Computed values

1. Ca2Ir2GaGe3 in #8: r²SCAN second-order elastic constant C11 108 GPa, second-order elastic constant C12 46.9 GPa, second-order elastic constant C13 28.7 GPa, second-order elastic constant C22 185 GPa, second-order elastic constant C23 96.8 GPa, second-order elastic constant C33 104 GPa
2. Cu2HfSe3 in #11: r2SCAN+rVV10 second-order elastic constant C46 13.3 GPa
3. Ca8ZnAl2 in C2/m: r²SCAN second-order elastic constant C44 27.3 GPa, second-order elastic constant C55 11.3 GPa, second-order elastic constant C66 24.1 GPa, second-order elastic constant C15 -4.6 GPa, second-order elastic constant C25 0.5 GPa, second-order elastic constant C35 0.6 GPa
4. Cu2ZnSiSe2S2 in Fmm2: r²SCAN second-order elastic constant C44 44.4 GPa, second-order elastic constant C55 48.1 GPa, second-order elastic constant C66 21.5 GPa
5. C8H8Cl2O6 in #14: r2SCAN+rVV10 second-order elastic constant C46 -1.4 GPa
6. Hf3Ta2Ge3 in P63/mcm: r²SCAN second-order elastic constant C11 267 GPa, second-order elastic constant C12 161 GPa, second-order elastic constant C13 57.7 GPa, second-order elastic constant C33 377 GPa, second-order elastic constant C44 57.1 GPa
7. Ba2ZnB2S6 in #12: r²SCAN (remark: elastically unstable) second-order elastic constant C44 -3.8 GPa, second-order elastic constant C55 9.2 GPa, second-order elastic constant C66 23.0 GPa, second-order elastic constant C15 -1.4 GPa, second-order elastic constant C25 -0.4 GPa, second-order elastic constant C35 -2.1 GPa
8. Ti4Co2AgIn4 in #10: r²SCAN second-order elastic constant C44 63.2 GPa, second-order elastic constant C55 45.9 GPa, second-order elastic constant C66 54.8 GPa, second-order elastic constant C15 -15.8 GPa, second-order elastic constant C25 1.8 GPa, second-order elastic constant C35 4.1 GPa